We ran DFT (PBE) on orthorhombic GaLiS2 and found that its net magnetic moment μ is 0.00 μ_B/atom.
When CrSiTe3 (space group R-3) is calculated with r2SCAN+rVV10, the formation energy from the elements is -0.33 eV per atom.